Calculated properties

| Crystal | Case | Functional | Remark | Initial-state mean Bader charge of the surface hafnium atoms that go on to bond 1 added Cl [e] | Mean QTAIM (Bader) atomic charge of surface Hf in the modified surface, 1 added Cl attached [e] | Mean Hf–O back-bond length before modification, for back bonds that stay intact, surface Hf bonded to 1 of the added Cl [Å] | Mean bond distance from surface Hf carrying 1 added Cl to its back-bonded O neighbors, intact bonds, after modification [Å] |
|---|---|---|---|---|---|---|---|
| a rearranged form of bare monoclinic HfO2(001), after adsorbing 8.5 HCl per nm² | 1.05 nm² cell | r2SCAN+rVV10 | a rebuilt layer, which a real surface needn't reach | 2.66 | 2.71 | 2.116 | 2.113 |